crystal, symmetry, case, theory, remark, result
Al1 Fe1, "Pm-3m, no. 221", "stretched along [110], otherwise unconstrained", DFT-r2SCAN, "a lower, probably false magnetic state was set aside; run without spin, though a magnetic state lies lower at the highest stress", "lowest vibrational frequency of a small supercell strained 5% in tension (rigid translations removed, imaginary shown as negative) 1.88 THz"
Co1 Fe1, "Pm-3m, no. 221", "stretched along [110], otherwise unconstrained", DFT-PBEsol, past the first instability in PBEsol, "lowest vibrational frequency of a small supercell strained 15% in tension (rigid translations removed, imaginary shown as negative) -0.71 THz; lowest vibrational frequency of a small supercell strained 22.5% in tension (rigid translations removed, imaginary shown as negative) -4.19 THz"
O1 Zn1, "P63mc, no. 186", "hexagonal wurtzite, hydrostatic pressure held at 4 GPa, shear in the (0001)[1-100] system, other stresses kept at their hydrostatic values, stress and strain zeroed after pressurization", DFT-r2SCAN, -, "lowest vibrational frequency of a small supercell strained 28% in shear (rigid translations removed, imaginary shown as negative) 1.45 THz"
O2 Ru1, "P42/mnm, no. 136", "rutile type, shear system (001)[010], other stress components held at zero", DFT-r2SCAN, -, "lowest vibrational frequency of a small supercell strained 31.5% in shear (rigid translations removed, imaginary shown as negative) 1.87 THz"